Simulation summary

amorphous phase of ZrO2, reaction Zr-O + H2O → Zr-OH + H-O of one molecule with one Zr-O bond, at one 2.05 Å bond picked as typical, with the attacked Zr bonded to 6 O, and the leaving O to 3 Zr at angles of 99° and 125° to the bond, in the product; r2SCAN+rVV10 (remark: a learned potential made the glass; other bonds change too; the attacked bond doesn't fully break); d(Zr–O) between the attacked and leaving atoms: 2.33 Å; distance of the molecule's oxygen atom from the attacked zirconium atom: 2.24 Å; distance d(O–H) between the molecule's O and the H being transferred: 4.35 Å; distance between the leaving O and the transferred H: 0.98 Å